Computed values

Within PBEsol on r2SCAN+rVV10 geometries, SrTiO3 perovskite with 2 Ga on Ti sites and 1 oxygen vacancy per 8 f.u. (lowest arrangement found, stress-free, space group Pmm2, pseudocubic axes a ≤ b ≤ c) (remark: not checked against measurements; its symmetry isn't settled) is found to have a mean Born effective charge Z*aa of Ga of 4.29 e, an avg. Ga Born effective charge (BEC, bb component) of 4.29 e, a mean gallium Born dynamical charge along c of 2.22 e, a mean Born effective charge Z*aa of O of -3.00 e, an avg. O Born effective charge (BEC, bb component) of -3.00 e and a mean oxygen Born dynamical charge along c of -2.97 e.
Within PBEsol on r2SCAN+rVV10 geometries, (Ga, Sb) co-doped rutile TiO2 with 1 Ga and 1 Sb on Ti sites in 8 formula units (lowest arrangement found, stress-free, space group Imm2, the ideal rutile cell's axes a ≤ b) (remark: not checked against measurements) is found to have a mean Born effective charge Z*aa of Ga of 3.86 e, an avg. Ga Born effective charge (BEC, bb component) of 3.86 e, a mean gallium Born dynamical charge along c of 4.04 e, a mean Born effective charge Z*aa of O of -2.79 e, an avg. O Born effective charge (BEC, bb component) of -2.79 e and a mean oxygen Born dynamical charge along c of -3.27 e.
Within PBEsol on r2SCAN+rVV10 geometries, rutile-phase TiO2 containing 2 Ga in place of Ti and 1 vacant O site per 8 formula units (lowest arrangement found, (101) film clamped to the lattice of IrO2, space group P1, the ideal rutile cell's axes) (remark: not checked against measurements; for one orientation of the dopants) is found to have a mean Born effective charge Z*aa of Ga of 3.28 e, an avg. Ga Born effective charge (BEC, bb component) of 3.17 e, a mean gallium Born dynamical charge along c of 3.99 e, a mean Born effective charge Z*aa of Ti of 6.00 e, an avg. Ti Born effective charge (BEC, bb component) of 5.69 e and a mean titanium Born dynamical charge along c of 6.64 e.
rutile-phase TiO2 containing 2 Ga in place of Ti and 1 vacant O site per 8 formula units (lowest arrangement found, (001) film at +2% biaxial strain, space group P1, the ideal rutile cell's axes a ≤ b) was studied in PBEsol on r2SCAN+rVV10 geometries (remark: not checked against measurements), where its mean Born effective charge Z*aa of Ga equals 3.16 e, its avg. Ga Born effective charge (BEC, bb component) equals 3.21 e, its mean gallium Born dynamical charge along c equals 3.99 e, its mean Born effective charge Z*aa of Ti equals 5.45 e, its avg. Ti Born effective charge (BEC, bb component) equals 5.60 e and its mean titanium Born dynamical charge along c equals 6.56 e.